Computed values

crystal  symmetry  system  theory  remark  result
Zn<sub>3</sub>HgPb<sub>2</sub>O<sub>6</sub>  No. 156  -  HSE06  -  volume 15.6 Å³/atom
NiPtCa<sub>2</sub>Ge<sub>2</sub>  No. 115  -  PBEsol+DMFT  -  largest lasting moment of a d shell in the paramagnet 0.157 μB; largest instantaneous moment of a d shell 0.987 μB; mass enhancement of the quasiparticles 1.172
CuBeAs  No. 166  -  PET-OMAD-S (machine-learned potential)  without LO-TO splitting  highest zone-center phonon frequency 412 cm-1
AlSrF<sub>6</sub>  No. 225  -  PBEsol  -  volume 18.5 Å³/atom
Co<sub>3</sub>MoCr<sub>2</sub>Ta<sub>6</sub>  No. 71  -  PBEsol  without LO-TO splitting  highest zone-center phonon frequency 270 cm-1
In<sub>3</sub>SeS  No. 10  -  r2SCAN  -  calculated band gap 0.00 eV
Al2CS  I-42d  -  optB88-vdW  -  calculated smallest direct gap 1.803 eV
Te<sub>2</sub>Se  No. 160  +2.4% biaxial strain in the (0001) plane, other dimensions held  r2SCAN+D3(BJ)  -  calculated smallest direct gap 0.763 eV
PdMnFe<sub>6</sub>B<sub>4</sub>  No. 38  -  PBEsol+DMFT  -  calculated band gap 0.00 eV
Al<sub>6</sub>PSb<sub>5</sub>  No. 25  -  r2SCAN  -  mean electron effective mass 0.28 m_e
VTi<sub>2</sub>C<sub>3</sub>  No. 71  -  r2SCAN+SOC  -  volume 9.7 Å³/atom
AlIrHf  No. 216  -  r2SCAN  -  volume 19.3 Å³/atom
Cu2PbTe3  Imm2  -  PBEsol  -  elastic Debye temperature 152.0 K
Cu<sub>3</sub>Ru<sub>2</sub>Mo<sub>3</sub>  No. 115  -  r2SCAN  -  density of states within about 0.2 eV of the Fermi level 0.755 states/eV per atom
GaCuMg<sub>4</sub>  No. 97  -1.5% biaxial strain in the (100) plane  PBEsol  -  lowest optical phonon at the zone centre (negative if imaginary) 113.0 cm⁻¹
CuIr<sub>2</sub>Ta  No. 139  -  HSE06  -  elastic Debye temperature 339.6 K
AuPd<sub>5</sub>Ta<sub>4</sub>  No. 65  -  LDA  -  density of states within about 0.2 eV of the Fermi level 0.616 states/eV per atom
PtNiPd<sub>4</sub>Ru<sub>2</sub>Ge<sub>4</sub>  No. 121  -  r2SCAN  -  formation energy -0.28 eV/atom
InCuBe<sub>2</sub>Te<sub>4</sub>  No. 121  -  r2SCAN  without LO-TO splitting  highest zone-center phonon frequency 449 cm-1
Ag2SnPbBr6  Cm  -1% biaxial strain in the (001) plane  HSE06  -  calculated smallest direct gap 3.616 eV
Al<sub>5</sub>InAs<sub>3</sub>Sb<sub>3</sub>  No. 156  -  PET-OMAD-S (machine-learned potential)  without LO-TO splitting  highest zone-center phonon frequency 353 cm-1
Ga<sub>2</sub>ZnMgSr  No. 119  at 3 GPa  HISS  -  density of states within about 0.2 eV of the Fermi level 0.359 states/eV per atom
TaNb3C3  R3m  -  optB86b-vdW  -  density of states within about 0.2 eV of the Fermi level 0.375 states/eV per atom
SnSi<sub>4</sub>Ge<sub>2</sub>C  No. 8  -3% biaxial strain in the (001) plane  LDA  -  mean in-plane stress, positive in tension -5.256 GPa
cubic CsCdCl3  Pm-3m  -  PBEsol  -  Poisson's ratio (Hill average) 0.304; longitudinal speed of sound in a polycrystal 3.711 km/s; transverse speed of sound in a polycrystal 1.971 km/s; elastic Debye temperature 215.3 K
GaZnCuTi  No. 47  on the lattice of TiAuZnGa  MS-B86bl  -  density of states within about 0.2 eV of the Fermi level 0.740 states/eV per atom; mean Fermi velocity 3.684 10⁵ m/s
HgPbSeTe  No. 8  -  WC  doubtful: it includes the strain energy of another functional's geometry  formation energy -0.24 eV/atom
SnGe<sub>3</sub>  No. 160  -  HSE06  -  calculated band gap 0.00 eV
HfY<sub>2</sub>O<sub>3</sub>  No. 139  -  MACE-MPA-0 (machine-learned potential)  without LO-TO splitting  highest zone-center phonon frequency 327 cm-1
Ag<sub>5</sub>CuHf<sub>6</sub>  No. 35  -  PET-OMat-S (machine-learned potential)  without LO-TO splitting  highest zone-center phonon frequency 165 cm-1
InB4N5  Imm2  -  SevenNet-0 (machine-learned potential)  -  lowest optical phonon at the zone centre (negative if imaginary) 124.4 cm⁻¹
SnCu<sub>2</sub>SiAs<sub>4</sub>  No. 121  -  PET-OMAD-S (machine-learned potential)  -  formation energy 0.02 eV/atom